Calculated properties

Formula  Space group  Method  Formation energy [eV/atom]
Fe8GaSc3  R3m  PET-OMat-S (machine-learned potential)  -0.23